Simulation summary

1. Sr₂PdIn₂ in C2/m: r2SCAN DOS near E_F (about ±0.2 eV) 0.564 states/eV per atom